First-principles data

NiNbSi4 (F222), pressurized to 8 GPa by DFT (PBEsol) => density of states within about 0.2 eV of the Fermi energy 0.680 states/eV per atom
FeCrLa2O6 (Fm-3m) by DFT (PBEsol) (remark: not the ground state) => density of states within about 0.2 eV of the Fermi energy 0.571 states/eV per atom, spin polarization around the Fermi energy 25.82 %, largest single-site spin moment (m_max) 3.767 μ_B
Al2PtCo (P4/mmm), pressurized to 6 GPa by TPSS => density of states within about 0.2 eV of the Fermi energy 0.311 states/eV per atom, mean Fermi speed 6.984 10⁵ m/s, spin polarization around the Fermi energy 29.35 %, largest single-site spin moment (m_max) 0.777 μ_B
NiAs-type ScTe (P6_3/mmc) by DFT (PBEsol) => density of states within about 0.2 eV of the Fermi energy 0.770 states/eV per atom, mean Fermi speed 3.226 10⁵ m/s, intraband plasma frequency ωp (isotropic average) 3.198 eV, free-carrier plasma energy in the ab plane 2.886 eV, bare c-axis plasma frequency ωp,c 3.745 eV, direction-averaged resistivity scaling figure of merit (ρ0λ) 17.70 10⁻¹⁶ Ω m²
Fe2Pt3Ni3 (P-4m2) by DFT (PBE) => density of states within about 0.2 eV of the Fermi energy 0.816 states/eV per atom, spin polarization around the Fermi energy -55.76 %, largest single-site spin moment (m_max) 3.168 μ_B
Pt2GeSi (Pmma) by DFT (PBEsol) => density of states within about 0.2 eV of the Fermi energy 0.183 states/eV per atom
CsCl-type HgLa (Pm-3m) by RPBE => density of states within about 0.2 eV of the Fermi energy 1.512 states/eV per atom, mean Fermi speed 2.874 10⁵ m/s
Pb2Hg (I4/mcm) by r2SCAN meta-GGA => density of states within about 0.2 eV of the Fermi energy 0.452 states/eV per atom
NiPdSi2 (Pmn2_1), under biaxial strain of -3.6% in the (010) plane, other dimensions fixed by DFT (PBEsol) => density of states within about 0.2 eV of the Fermi energy 0.283 states/eV per atom, average in-plane normal stress (+ tensile, − compressive) -16.94 GPa
VNbO4 (Cmmm), +0.8% biaxial strain in the (001) plane by DFT (PBEsol) => density of states within about 0.2 eV of the Fermi energy 0.537 states/eV per atom, spin polarization around the Fermi energy 80.97 %, largest single-site spin moment (m_max) 1.463 μ_B, E(ε) − E(0) 1.394 meV/atom, average in-plane normal stress (+ tensile, − compressive) 2.982 GPa
TaN (P6_3/mmc), ε_biax = -1% in the (11-20) plane by SCAN => density of states within about 0.2 eV of the Fermi energy 0.148 states/eV per atom
PtCo4Fe3 (I4/mmm) by DFT (PBEsol) => density of states within about 0.2 eV of the Fermi energy 0.677 states/eV per atom, spin polarization around the Fermi energy -44.92 %, largest single-site spin moment (m_max) 2.803 μ_B
Sn2Ge3 (Cm), ε_biax = +1.5% in the (001) plane by DFT (PBEsol) => density of states within about 0.2 eV of the Fermi energy 0.062 states/eV per atom, E(ε) − E(0) 3.614 meV/atom, average in-plane normal stress (+ tensile, − compressive) 1.462 GPa
SnPtSSe3 (P3m1) by r2SCAN meta-GGA => density of states within about 0.2 eV of the Fermi energy 0.083 states/eV per atom
CoMnSrAs2 (I-4m2) by DFT (PBEsol) => density of states within about 0.2 eV of the Fermi energy 0.774 states/eV per atom, spin polarization around the Fermi energy -37.79 %, largest single-site spin moment (m_max) 1.612 μ_B
WNbS4 (P-6m2) by GFN1-xTB (tight binding) => density of states within about 0.2 eV of the Fermi energy 0.739 states/eV per atom
IrCo (P6_3/mmc) by DFT-LDA (remark: not the ground state) => density of states within about 0.2 eV of the Fermi energy 1.486 states/eV per atom, mean Fermi speed 3.032 10⁵ m/s, spin polarization around the Fermi energy 1.37 %, largest single-site spin moment (m_max) 1.336 μ_B
Al2MgCGe (P3m1), pressurized to 1.5 GPa by DFT (PBEsol) => density of states within about 0.2 eV of the Fermi energy 0.203 states/eV per atom
Nb2S2SeTe (P3m1) by DFT-LDA => density of states within about 0.2 eV of the Fermi energy 1.035 states/eV per atom
PtRu3 (P-6m2), under biaxial strain of -1.5% in the (0001) plane, other dimensions fixed by revPBE => density of states within about 0.2 eV of the Fermi energy 1.015 states/eV per atom
RuZrPb2O6 (P4/mmm) by DFT (PBEsol) => density of states within about 0.2 eV of the Fermi energy 0.346 states/eV per atom, spin polarization around the Fermi energy -26.13 %, largest single-site spin moment (m_max) 1.217 μ_B
Ti2Co2SiGe (P-6m2), lattice fixed to that of Co2Ni2SiGe by DFT (PBE) => density of states within about 0.2 eV of the Fermi energy 0.895 states/eV per atom, spin polarization around the Fermi energy -4.04 %, largest single-site spin moment (m_max) 0.783 μ_B
HfCdRb2Se4 (P-6m2), ε_biax = -0.75% in the (0001) plane by SCAN (remark: doubtful) => density of states within about 0.2 eV of the Fermi energy 0.489 states/eV per atom
PdIrMn6 (P-6m2), [0001] axis strained uniaxially by -1.6% by DFT (PBEsol) => density of states within about 0.2 eV of the Fermi energy 0.730 states/eV per atom
PtTi (Pm-3m), lattice fixed to that of HfPt by DFT (PBE) => density of states within about 0.2 eV of the Fermi energy 1.657 states/eV per atom, mean Fermi speed 3.348 10⁵ m/s, largest single-site spin moment (m_max) 0.000 μ_B
Mo2Nb (P-3m1), ε_biax = +2.4% in the (0001) plane by WC => density of states within about 0.2 eV of the Fermi energy 0.573 states/eV per atom
rock-salt CdSe by PW91 (remark: doubtful) => density of states within about 0.2 eV of the Fermi energy 0.189 states/eV per atom
Ti2Hf2N3 (R3m), lattice fixed to that of Hf2Zr2N3 by DFT (PBEsol) => density of states within about 0.2 eV of the Fermi energy 0.706 states/eV per atom
B2 RhMg by AM05 (remark: doubtful) => density of states within about 0.2 eV of the Fermi energy 0.637 states/eV per atom
GaAlNAs (Pmm2) by DFT (PBE) => density of states within about 0.2 eV of the Fermi energy 0.155 states/eV per atom, mean Fermi speed 4.463 10⁵ m/s
Al2NiCo (P4/mmm) by DFT (PBE) => density of states within about 0.2 eV of the Fermi energy 0.551 states/eV per atom, mean Fermi speed 3.879 10⁵ m/s
ScY (P-6m2), under biaxial strain of +2.4% in the (0001) plane, other dimensions fixed by PBEsol+SOC => density of states within about 0.2 eV of the Fermi energy 1.971 states/eV per atom, mean Fermi speed 2.413 10⁵ m/s